| formula | space group | method | E_form [eV/atom] | observed |
|---|---|---|---|---|
| Cr3Si4 | I4/mmm, no. 139 | r2SCAN | -0.2 | - |
| stannite CuZn2GaSe4 | - | r2SCAN | -0.7 | - |
| rhombohedral Bi2Te3 | R-3m | r²SCAN+D4 | -0.3 | formation enthalpy -17.9 kcal/mol (298 K, EMF) |
| BaPdAl | Pbcm | r2SCAN | -0.6 | - |
| CuZr4Se4S4 | F-43m | r2SCAN | -1.6 | - |
| NaInS2 | R-3m, no. 166 | HSE06 | -1.0 | - |
| CdNi2O4 | I4_1/amd, no. 141 | r²SCAN+U+rVV10 | -1.1 | - |
| tetradymite-type Bi2TeSe2 | - | optB86b-vdW | -0.3 | formation enthalpy -128 kJ/mol |
| BaSiF6 | R-3m, no. 166 | r²SCAN+U | -3.9 | formation enthalpy -705.6 kcal/mol (298 K) |
| Pd2GaTe | P21/c | r2SCAN | -0.5 | - |
| Y3InS6 | Cmc2_1, no. 36 | r²SCAN+rVV10 | -2.0 | - |
| RhTe2 | Pa-3, no. 205 | r2SCAN | -0.4 | - |